Simulation summary

clean (101)-oriented anatase-type TiO2 surface, surface Ti atom (bonded to 5 O, and to O of the adsorbate; 0.9 Å below the adsorbate-free surface's top heavy atom; one of 2 alike) beside intact adsorbed W(CO)6, surface concentration Γ = 0.86 nm⁻² / r2SCAN ΔSCF on r2SCAN+rVV10 geometries (remark: its lab check passed, but had no case like this; less sure, as electrons probably drifted into a level that the hole pulls down; less sure for a transition metal in a compound) / Ti 2p3/2 binding energy shift relative to the substrate peak -0.13 eV / relaxation contribution to the Ti 2p3/2 chemical shift with respect to the substrate peak 0.19 eV
clean TiN(100), surface Ti atom (bonded to 5 N, and to B of the adsorbate; level with the adsorbate-free surface's top heavy atom) beside the adsorbed product of the step B2H6 → H* + B2H5* (B2H6 dissociates at its B-H bond), surface concentration Γ = 0.86 nm⁻² / r2SCAN ΔSCF on r2SCAN+rVV10 geometries (remark: its lab check passed, but had no case like this; the product may have lower forms) / Ti 2p3/2 binding energy shift relative to the substrate peak 0.16 eV / initial-state Ti 2p3/2 chemical shift referenced to the substrate signal 0.07 eV / relaxation contribution to the Ti 2p3/2 chemical shift with respect to the substrate peak 0.09 eV
clean C54 TiSi2(001) surface, surface Ti atom (bonded to 6 Si, and to C of the adsorbate; 0.1 Å below the adsorbate-free surface's top heavy atom; one of 2 alike) beside reacted CF (split into C (on Si and Ti) and F (on Ti)), surface concentration Γ = 0.64 nm⁻² / RPBE ΔSCF on r2SCAN+rVV10 geometries (remark: its lab check passed, but had no case like this; the thin slab distorts; the surface is metastable, as it has a lower form; other products may be lower) / Ti 2p3/2 binding energy shift relative to the substrate peak 0.45 eV
hydroxylated hexagonal La2O3(0001) with a surface OH concentration of 10.0 × 10¹⁴ cm⁻², Ti atom (in Cl3Ti; bonded to 3 Cl, and to 3 O of the surface) of the adsorbed product of the step O-H* + TiCl4 → O-TiCl3* + HCl, surface concentration Γ = 0.83 nm⁻² / HSE06 ΔSCF on r2SCAN+rVV10 geometries (remark: not checked against measurements; one of several forms of this termination; the surface is metastable, as it has a lower form; the product may have lower forms; a little less sure, as it converged slowly; less sure for a transition metal in a compound) / XPS chemical shift of Ti 2p3/2 vs. Ti bonded to 4 Cl in TiCl4(g) -3.51 eV
pristine Mo(110), Ti atom (bonded to 4 F, and to Mo of the surface) of intact adsorbed TiF4, surface concentration Γ = 0.89 nm⁻² / PBEsol ΔSCF on r2SCAN+rVV10 geometries (remark: not checked against measurements; less sure for a transition metal in a compound) / Ti 2p3/2 BE shift from Ti with 4 bonded F neighbors in TiF4 vapor (WF of the adsorbate-free surface added) -6.82 eV
amorphous Ta2O5 surface with OH at an areal density of 4.7 nm⁻², Ti atom (in C4H13N2OTi; bonded to O and 2 N, and to 2 O of the surface) of the adsorbed product of the step O-Ti(NMe2)3* + H2O → O-Ti(NMe2)2(OH)* + HNMe2 (earlier: Ti(NMe2)4 binds at O-H and loses NMe2 as HNMe2), surface concentration Γ = 0.79 nm⁻² / PBEsol ΔSCF on r2SCAN+rVV10 geometries (remark: not checked against measurements; one small patch, and a learned potential made the glass; the surface is metastable, as it has a lower form; the product may have lower forms; less sure for a transition metal in a compound) / core-level Ti 2p3/2 binding-energy shift (relative to Ti bonded to 4 N in gaseous Ti(NMe2)4) 0.95 eV